Simulation summary

In experiments on unstrained Lu (P63/mmc), the resistivity is 58.8 μΩ cm (298 K).
Task: estimate the DFT-PBEsol result for hcp lutetium (biaxial ε∥ = +3%, (11-20) plane).
Answer: phonon-limited resistivity at 300 K 45.6 μΩ cm

Task: estimate the DFT-PBEsol result for W3V2C5 (tungsten vanadium carbide) (P-6m2).
Answer: phonon-limited resistivity at 300 K 42.1 μΩ cm

Q: What does DFT-PBEsol give for Hf3Ta2NbC6 (hafnium tantalum niobium carbide) (P-3m1)?
A: The phonon-limited resistivity at 300 K is 17.2 μΩ cm.

Q: What does DFT-PBEsol give for Ti3Ta2NbC6 (titanium tantalum niobium carbide) (P-3m1)?
A: The phonon-limited resistivity at 300 K is 16.1 μΩ cm.